Crystal, Symmetry, System, Method, Remark, Result, measured
TiO2-II(010) surface, -, 5.6 Å thick, PBEsol, -, valence band maximum below the vacuum level 7.4 eV, "TiO2 (anatase, I41/amd): ionisation energy 7.3 eV (valence band maximum relative to vacuum)"
monoclinic HfPt3Se8, No. 10, "2D slab, 2 layers thick", PBE+D3(BJ), -, cleavage energy Ecl 0.4 J m-2, -
α-Si3N4, P31c, "S substituting for N (site 3 of 4), 1 in 16", SevenNet-0 (machine-learned potential), -, energy of substitution 3.3 eV, -
Y2Al3SnSi, Cm, "(010) surface, 8.2 Å film", r²SCAN, -, electronic DOS in a window of about ±0.2 eV centered on the Fermi energy 0.483 states/eV per atom, -
rhombohedral Pb2SSe(11-20) surface, No. 166, 6.5 Å thick, PBE, -, surface energy per unit area 0.5 J m-2, -
tetragonal Na3VO4, No. 121, "titanium substituting for vanadium, 1/4 substitution", PBEsol, -, total magnetic moment per cell 1 μB; maximum local spin moment 0.188 μB, -
stishovite (SiO2), -, "(100) slab, 4.2 Å thick", RPBE+D3, -, valence band maximum below the vacuum level 8.8 eV, SiO2 (amorphous): ionisation energy 9.4 eV
ZrGe, Pnma, "(100) surface, 10.6 Å film", PBE, -, average nearest-neighbor distance 2.687 Å; film thickness t from the outermost nuclear positions 8.874 Å; minimum atomic pair distance r_min 2.631 Å, -
tetragonal TaNbSe8, No. 89, -, LDA, doubtful: it includes the strain energy of another functional's geometry, enthalpy of formation -0.5 eV/atom, -
trigonal Ge5Si2C(11-20) surface, No. 156, 9.4 Å thick, r²SCAN, -, valence band maximum below the vacuum level 5.0 eV, -
trigonal HfZr, No. 164, -, r²SCAN, doubtful: it includes the strain energy of another functional's geometry, alloy formation energy referenced to the P6/mmm phases of zirconium and hafnium -1.278 meV atom⁻¹, -
1T-PtSSe, -, -, PBEsol, doubtful: it includes the strain energy of another functional's geometry, enthalpy of formation -0.4 eV/atom, -
trigonal HfSTe, No. 156, "2D slab, 3 layers thick", PBE+D3(BJ), doubtful, electron work function 4.8 eV, -
α-TiCl3, R-3, -, rev-vdW-DF2, -, lattice constant a 5.952 Å; c 17.43 Å, "a = 6.122, c = 17.5 Å (α, hexagonal axes of rhombohedral cell)"
hexagonal CaFCl(11-20) surface, No. 194, 3.9 Å thick, PBE+D3(BJ), -, EA 2.7 eV, -
InAl3AsPSb2, Pmm2, -, LDA, -, effective mass of electrons 0.13 m0, -
ferroelectric LiNbO3(11-20) surface, No. 161, 5.2 Å thick, PBE, -, average nearest-neighbor distance 1.859 Å; film thickness t from the outermost nuclear positions 4.840 Å; minimum atomic pair distance r_min 1.791 Å, -
rhombohedral Al2NP(11-20) surface, No. 160, 8.6 Å thick, rSCAN, -, valence band maximum below the vacuum level 5.2 eV, -
tetragonal RuAl, No. 123, "neutral ruthenium-site vacancy, 32-atom supercell at -2.4% equibiaxial strain parallel to (001), Al-rich growth conditions", PBEsol, -, defect formation enthalpy ΔHf 0.4 eV, -
rhombohedral W4Re(0001) surface, No. 166, 4.5 Å thick, PBE, -, electron work function 3.9 eV, -
PtSeTe, P3m1, "(11-20) surface, 9.8 Å film", PBE, -, average nearest-neighbor distance 2.528 Å; film thickness t from the outermost nuclear positions 8.092 Å; minimum atomic pair distance r_min 2.425 Å, -
In2AlGaP4, Cm, -, PET-MAD-S 1.6 (machine-learned potential), -, S-wave velocity of the polycrystalline material 3.078 km/s; θD^el 359.2 K, -
monoclinic Ge2BiSbTe5, No. 8, -, LDA, doubtful: it includes the strain energy of another functional's geometry, enthalpy of formation 0.0 eV/atom, -
monoclinic Ge3Si5, No. 8, "gallium substituting for silicon (site 3 of 5), 1/20 substitution", LDA, -, lattice constant a 14.44 Å; cell parameter along the b axis 3.873 Å; c 6.675 Å; change in average atomic volume 0.424 %, -
orthorhombic AgCu2Sn(100) surface, No. 31, 8.9 Å thick, PBE, -, electronic DOS in a window of about ±0.2 eV centered on the Fermi energy 0.297 states/eV per atom, -
NaCrSe2, R-3m, "(11-20) surface, 7.3 Å film", r²SCAN, -, average nearest-neighbor distance 2.568 Å; film thickness t from the outermost nuclear positions 5.816 Å; minimum atomic pair distance r_min 2.418 Å, -
tetragonal RhPt(110) surface, No. 123, 5.8 Å thick, PBE, doubtful: it includes the strain energy of another functional's geometry, surface energy per unit area 2.1 J m-2, -
orthorhombic FeCoNi(100) surface, No. 44, 3.7 Å thick, PBE, -, electron work function 4.3 eV, -
FeB-type YNi, Pnma, -, PET-OMat-S (machine-learned potential), -, enthalpy of formation -0.4 eV/atom, -
CoI2, -, 2D slab, PBE, -, valence band maximum below the vacuum level 5.4 eV, -
monoclinic YCl3, No. 12, "2D slab, 2 layers thick", PBE+D3(BJ), -, EA 3.4 eV, -
YAlO3, R-3c, -, LDA, doubtful: it includes the strain energy of another functional's geometry, enthalpy of formation -3.7 eV/atom, "YAlO3 (perovskite, Pnma): formation enthalpy -1813.4 kJ/mol, or -3.7589 eV/atom (298 K)"